Calculated properties

formula; case; functional; remark; ionization energy (IE) from the bulk VBM to the mean vacuum level of the two faces [eV]
a free-standing (010) film of 6 cation layers cut from monoclinic (P21/c) ZrO2; with 2 × (O replaced by 2 F) on each face per 27 Å² cell; HSE06 on r2SCAN+rVV10 geometries; "this method missed its lab check; the k-mesh can miss a band edge"; 9.87